DFT results

octafluorocyclobutane adsorbed on Si0.5Ge0.5(100)-(2×1), with one Cl on each dimer atom (coverage 0.82 per nm², intact) was studied in rev-vdW-DF2//r2SCAN+rVV10 (remark: not checked against measurements; one random arrangement of the alloy), where its E_ad (negative values indicate attraction to the surface) equals -0.19 eV.
adsorbed HfI4 on bare Cu(111) (coverage 1.14 per nm², intact) was studied in rev-vdW-DF2 (remark: the same calculation in r2SCAN+rVV10 missed its lab check), where its E_ad (negative values indicate attraction to the surface) equals -2.21 eV.
Within rev-vdW-DF2//r2SCAN+rVV10, HCOOH on am-SiO2 with a surface Si-CH3 concentration of 4.1×10¹⁴ cm⁻² (coverage 0.69 per nm², intact) (remark: not checked against measurements; one small patch, and a learned potential made the glass; at best metastable, as a reacted form is lower in r2SCAN+rVV10) is found to have an E_ad (negative values indicate attraction to the surface) of -0.48 eV.
Within optB88-vdW//rev-vdW-DF2, the AlH3/W(110) adsorption system (remark: the same calculation in rev-vdW-DF2 missed its lab check) is found to have an adsorption energy, with more negative values meaning stronger binding of -3.36 eV and a ΔE_f vs. Al(s) and H2(g) of -2.15 eV.